First-principles data

stannite Cu2HgGeS4, Mg replacing Cu (MgCu)
functional: r2SCAN with HSE06 band edges
(+/0) charge transition level above the VBM: 1.08 eV
donor ionization energy (+/0): 0.01 eV